DFT results

rVV10 predicts that monoclinic VZrPtTe6 (Cm) has a net moment of 0.16 μB per atom.

GGA-PBEsol predicts that orthorhombic NaAs3O4I2 (Amm2) (at a pressure of 4 GPa) has a volume of 16.0 Å³ per atom.